Calculated properties

With derived from diffusion Monte Carlo on cohesion (with LDA's fixed nodes) and from the RPA on formation and cohesion (on r²SCAN's orbitals), we obtain for Mg(NH3)2Cl2 (#74) a RPA underestimate of E_coh of 0.14 eV per atom. With derived from diffusion Monte Carlo on cohesion (with LDA's fixed nodes) and from the RPA on formation and cohesion (on r²SCAN's orbitals), we obtain for SrCa(O2)2 (#5) a RPA underestimate of E_coh of 0.17 eV per atom. Calculations on Mg2TeSe (#160) with derived from diffusion Monte Carlo on cohesion (with LDA's fixed nodes) and from the RPA on formation and cohesion (on r²SCAN's orbitals) yield a RPA underestimate of E_coh of 0.20 eV per atom. Calculations on BaSrSiO4 (#11) with derived from diffusion Monte Carlo on cohesion (with LDA's fixed nodes) and from the RPA on formation and cohesion (on r²SCAN's orbitals) yield a RPA underestimate of E_coh of 0.22 eV per atom. With derived from diffusion Monte Carlo on cohesion (with LDA's fixed nodes) and from the RPA on formation and cohesion (on r²SCAN's orbitals), we obtain for Ba(PF6)2 (#115) a RPA underestimate of E_coh of 0.27 eV per atom. With derived from diffusion Monte Carlo on cohesion (with LDA's fixed nodes) and from the RPA on formation and cohesion (on r²SCAN's orbitals), we obtain for Sr3B2S6 (#15) a RPA underestimate of E_coh of 0.24 eV per atom. With derived from diffusion Monte Carlo on cohesion (with LDA's fixed nodes) and from the RPA on formation and cohesion (on r²SCAN's orbitals), we obtain for forsterite (Mg2SiO4) (Pnma) a RPA underestimate of E_coh of 0.22 eV per atom. With derived from diffusion Monte Carlo on cohesion (with LDA's fixed nodes) and from the RPA on formation and cohesion (on r²SCAN's orbitals), we obtain for Al5Sb3Te3 (#25) a RPA underestimate of E_coh of 0.14 eV per atom.